{"formula": "amorphous indium gallium zinc oxide with an atomic ratio of In:Ga:Zn = 1:3:2", "case": "In atom (bonded to 5 O; 3.87 Å from the defect) at an O vacancy holding one H (charge +1; as H on metal; the missing O was bonded to 2 In, 1 Ga and 1 Zn; nearest metals Ga at 1.7 Å, In at 2.1 Å, In at 2.6 Å, Zn at 2.6 Å and Ga at 3.7 Å)", "xc": "LAK on r2SCAN geometries", "remark": "such values missed their lab check, which had only other elements; a learned potential made the glass", "¹¹⁵In quadrupolar coupling constant C_Q [MHz]": -238}
{"formula": "InGaZnO4 in a low-density amorphous state at 5.53 g/cm³", "case": "In atom (bonded to 6 O; 2.72 Å from the defect) at an O vacancy holding two H (charge +2; as one H on metal and a hydroxyl; the missing O was bonded to 1 In and 2 Ga; nearest metals Ga at 1.7 Å, In at 2.2 Å, Ga at 2.5 Å, Zn at 3.0 Å and Ga at 3.5 Å)", "xc": "r2SCAN", "remark": "such values missed their lab check, which had only other elements; a learned potential made the glass", "¹¹⁵In quadrupolar coupling constant C_Q [MHz]": 182, "η_Q": 0.56}
{"formula": "amorphous In-Ga-Zn oxide (In:Ga:Zn = 3:1:2)", "case": "In atom (bonded to 6 O at 2.12 to 2.35 Å), defect-free, quenched sample 3", "xc": "r2SCAN with semicore states", "remark": "such values missed their lab check, which had only other elements; a learned potential made the glass", "¹¹⁵In quadrupolar coupling constant C_Q [MHz]": -158}
{"formula": "amorphous indium gallium zinc oxide with an atomic ratio of In:Ga:Zn = 2:2:1", "case": "In atom (neighbours O at 2.13, 2.21, 2.23, 2.26 and 2.31 Å; H at 1.82 Å; nearest metal In at 3.06 Å; 1.82 Å from the defect) at interstitial H (charge -1; as H on metal; nearest metals In at 1.8 Å, In at 2.1 Å, Ga at 3.3 Å, Zn at 3.4 Å and In at 3.6 Å)", "xc": "LAK on r2SCAN geometries", "remark": "such values missed their lab check, which had only other elements; a learned potential made the glass; usually not the lowest form at this charge", "¹¹⁵In quadrupolar coupling constant C_Q [MHz]": -207, "η_Q": 0.46}
{"formula": "amorphous indium gallium zinc oxide with an atomic ratio of In:Ga:Zn = 3:1:1", "case": "In atom (bonded to 5 O; 3.51 Å from the defect) at interstitial H (charge +1; as a hydroxyl; nearest metals In at 2.4 Å, In at 2.8 Å, Zn at 2.8 Å, In at 2.8 Å and In at 2.9 Å)", "xc": "LAK on r2SCAN geometries", "remark": "such values missed their lab check, which had only other elements; a learned potential made the glass", "¹¹⁵In quadrupolar coupling constant C_Q [MHz]": 245}
{"formula": "amorphous indium gallium zinc oxide with an atomic ratio of In:Ga:Zn = 2:1:1", "case": "In atom (bonded to 5 O; to 6 O without the defect; 2.31 Å from the defect) at an O vacancy (charge 0; the missing O was bonded to 3 In; nearest metals In at 1.7 Å, In at 1.9 Å, In at 2.3 Å, In at 3.1 Å and Ga at 3.3 Å)", "xc": "HSE06 on r2SCAN geometries", "remark": "such values missed their lab check, which had only other elements; a learned potential made the glass", "¹¹⁵In quadrupolar coupling constant C_Q [MHz]": 188}
{"formula": "amorphous indium gallium zinc oxide with an atomic ratio of In:Ga:Zn = 1:1:2", "case": "In atom (neighbours O at 2.05, 2.07, 2.17, 2.20 and 2.22 Å; nearest metal Zn at 2.92 Å; 2.39 Å from the defect) at an O vacancy (charge +2; the missing O was bonded to 1 In and 3 Zn; nearest metals Zn at 2.0 Å, Zn at 2.0 Å, Zn at 2.3 Å, In at 2.4 Å and In at 3.3 Å)", "xc": "r2SCAN", "remark": "such values missed their lab check, which had only other elements; a learned potential made the glass; includes a lasting rearrangement of the glass", "¹¹⁵In quadrupolar coupling constant C_Q [MHz]": 344, "η_Q": 0.76}
{"formula": "amorphous InZnO_x (In/Zn = 1/1)", "case": "In atom (bonded to 5 O; 3.46 Å from the defect) at an O vacancy holding one H (charge +1; as H on metal; the missing O was bonded to 3 In and 1 Zn; nearest metals Zn at 2.0 Å, In at 2.2 Å, In at 2.2 Å, In at 2.7 Å and Zn at 3.3 Å)", "xc": "LAK on r2SCAN geometries", "remark": "such values missed their lab check, which had only other elements; a learned potential made the glass", "¹¹⁵In quadrupolar coupling constant C_Q [MHz]": 227}